Calculations on the reaction Al* + 3 F* + 3 Hhfac(g) → Al(hfac)3(g) + 3 HF(g) at the added Al atom (originally bonded to 5 F) on (01-12) face of α-AlF3 after addition of one AlF3 formula unit (lateral cell area of 1.92 nm²) with RPBE//r2SCAN+rVV10 (remark: r2SCAN+rVV10 missed its lab check on which materials etch) yield an overall reaction energy per atom removed of 1.36 eV.

With DFT-PBEsol, we obtain for the [0001] step on the (10-10) surface of Ru (P6_3/mmc, #194) (vicinal surface: (3-1-20), unreconstructed, step height: one layer, terrace width: 6.7 Å, terrace termination: short d12, edge termination: 2nd lowest PBEsol energy, min. CN: 5 (Ru), reported site: Ru with CN 5, r_cut = 3.15 Å) an outward displacement from the bulk position normal to the vicinal surface of -0.29 Å, an average relative bond-length change Δd/d_bulk of -4.1 % and a centre of gravity of the occupied d states referenced to the Fermi energy of -2.45 eV.

With HSE06 on r2SCAN+rVV10 geometries, we obtain for vacancy-compensated Ba-doped Pca2₁ ZrO2, Ba on 3.12% of cation sites and vacancies on 1.56% of O sites (Zr31BaO63 SQS supercell, one configuration, matched to the polar phase's (111) plane at +1% biaxial strain, own lowest-energy orientation) (remark: not checked against measurements) a highest occupied level relative to that of the polar Pca2_1 film, aligned at the anions of 0.00 eV and an E_CBM − E_CBM(polar Pca21 film), aligned at the anions of 0.00 eV.

Calculations on Pt3Ga7 (Im-3m, #229) (crystal structure from r2SCAN) with DFT-HSE06 yield an average Fermi velocity of 10.1 ×10⁵ m/s.